r2SCAN meta-GGA run on amorphous phase of In-Ga-Zn-O with 2:1:2 cation stoichiometry, In atom (bonded to 5 O; 3.20 Å from the defect) at an O vacancy holding two H (charge +2; as one H on metal and a hydroxyl; the missing O was bonded to 1 In, 1 Ga and 2 Zn; nearest metals Zn at 1.8 Å, Zn at 2.0 Å, Ga at 2.2 Å, In at 2.9 Å and Zn at 3.3 Å) (remark: not checked against measurements; a learned potential made the glass; without the cell's charged background, about 0.2 eV higher per unit of positive charge; with the core hole its sign may differ) finished: initial-state In 1s binding-energy shift (relative to its element's mean in the defect-free film) = 0.02 eV, initial-state In 1s binding-energy shift (relative to the same atom without the defect) = 0.04 eV